monoclinic Gd2GeO5 (P2_1/c, no. 14) / HSE06 hybrid DFT / theoretical smallest direct gap 5.65 eV
K2SrTh4Mg6P6N4S (I4/mmm) / HSE06 hybrid DFT / theoretical energy band gap 1.25 eV
monoclinic Hg2P2Se6 (C2/c, no. 15) / HSE06 hybrid DFT / theoretical energy band gap 1.95 eV
orthorhombic Ta4S9 (Pmma, no. 51) / r2SCAN+rVV10 / mass per unit volume 6.49 g/cc / energy relative to competing phases 28 meV/atom / cohesion energy 5.80 eV atom⁻¹ / D(E_F) 0.28 per eV per atom
rhombohedral Sc2VRe3 (R-3m, no. 166) / r2SCAN meta-GGA / bulk modulus B 209 GPa
tetragonal Ni2Ir3Zn3 (P4/mmm, no. 123) / DFT (PBEsol) / E_f -0.17 eV atom⁻¹
Sr2ThSi4O12 (P4/nbm), neutral Sr vacancy / DFT (PBEsol) (remark: unsure) / vacancy-induced Δμ_tot 0.00 μB
Nb4Ge3 (I-43d) / DFT (PBEsol) / rigidity modulus 81 GPa / E 211 GPa
CsCuMoS4 (I-4) / r2SCAN meta-GGA / bulk modulus B 18 GPa
monoclinic LaBiO4 (C2/c, no. 15) / HSE06 hybrid DFT / theoretical energy band gap 2.45 eV
Tl2CaSe2 (P-3m1), interstitial H / r2SCAN+rVV10, against HSE06's band edges / distance of the deepest charge transition level from the closer band edge 0.17 eV / defect donor level below the conduction band edge 0.95 eV / acceptor CTL w.r.t. VBM 0.17 eV / H⁺ interstitial formation energy at the valence band edge 1.63 eV
orthorhombic Hg(NH2)Cl (Pmma, no. 51) / G0W0 from r2SCAN / theoretical electronic energy gap E_g in the G0W0 approximation 4.76 eV